Q: What does r2SCAN+rVV10 give for BaPu₂Cl₈ (space group P-1)?
A: The magnetization is 0.41 T.